Computed values

1. GdRhIn2 (space group Cmcm, #63): r²SCAN largest atomic moment 7.10 μB, magnetisation 0.99 T, size of the spin polarisation at Fermi level 16 %, lead of parallel spins over the best other order 13 meV per magnetic atom
2. Fe3Ni3B2 (space group P21, #4), (1 1 -1) slab: r²SCAN surface energy 2.48 J/m²
3. Sc5MgCo4 (space group P4/mmm): r²SCAN volume 17.2 Å³ per atom
4. SrCaSi (space group Pnma): G0W0@r2SCAN (with r2SCAN's spin-orbit coupling added) theoretical least direct gap by G0W0 with spin-orbit coupling 1.02 eV, theoretical excess of the least direct gap over the band gap by G0W0 with spin-orbit coupling 0.02 eV
5. AlB2-type ZrB2, (10-12) slab: r²SCAN work function 3.85 eV [experiment: ZrB2 (P6/mmm): work function = 3.67 eV (extrapolated to 0 K; increases linearly with temperature, thermionic emission)]
6. ZrGeTe4 (space group Cmc21, #36): r2SCAN+D4 density 6.14 g/cm³, energy above competing phases -28 meV/atom
7. La2CrO6 (space group C2/c, #15), (2 0 -1) slab, nonmagnetic calculation: r²SCAN surface energy 0.61 J/m²
8. RbC3O3 (space group C2/m): derived from HSE06, and from the study of self-trapping (r2SCAN+rVV10, with the carrier's self-interaction removed), with any spin-orbit correction theoretical band gap, with any spin-orbit shift, less the depth of the self-trapped hole's level 0.45 eV
9. PrRhAl (space group Pnma, #62): r²SCAN shear modulus 26 GPa, Young's modulus 70 GPa
10. Sc17SnB36 (space group R-3m, #166), (01-12) slab: r²SCAN surface energy 2.30 J/m²
11. CuZr12Sn3O32 (space group I-43m, #217): r²SCAN largest atomic moment 1.05 μB, magnetisation 0.00 T, lead of parallel spins over the best other order -9 meV per magnetic atom
12. KLaS4 (space group P4/nbm, #125), (0 0 1) slab: r2SCAN+rVV10 ionization potential 1.88 eV
13. Mg2Si (space group Fm-3m): GGA-PBEsol net moment 0.00 μB per atom
14. Cd2TeSe (space group P-4m2), neutral Cd vacancy: r2SCAN+rVV10 change of the net moment by a vacancy 0.00 μB
15. RbSbF5 (space group P1, #1): r2SCAN+rVV10 net moment 0.00 μB per atom
16. Sc3Ir4In (space group R-3m, #166): r²SCAN theoretical band gap 0.00 eV
17. CoNi7Si8 (space group P-1), (110) surface, no spin: r²SCAN work function 5.16 eV
18. Cr2AlC MAX phase (space group P63/mmc, #194): r2SCAN, Reuss's bound at 300 K Reuss bulk modulus at 300 K by r2SCAN 152.7 GPa [experiment: bulk modulus = 166 GPa (anvil cell compression)]
19. Ba4Ga3Si (space group Pmm2, #25): r²SCAN largest atomic moment 0.10 μB, magnetisation 0.00 T, size of the spin polarisation at Fermi level 0.00 %, lead of parallel spins over the best other order -11 meV per magnetic atom
20. BaAg6F12 (space group R-3m, #166): r²SCAN density 6.07 g/cm³, energy above competing phases 18 meV/atom, cohesive energy 3.28 eV/atom
21. Sc4GaTe3 (space group P2/c, #13): r2SCAN+rVV10 energy of formation -1.19 eV per atom
22. Ba2YbTaO6 (space group Fm-3m, #225): r²SCAN (remark: the magnetic order is undecided) net moment 0.10 μB per atom
23. ScIrO4 (space group P21/c, #14), neutral O-site vacancy (V_{O}), oxygen-rich environment: r²SCAN defect formation energy 2.94 eV
24. Li4Ce3Ge4 (space group Immm, #71): r2SCAN+rVV10 energy of formation -0.70 eV per atom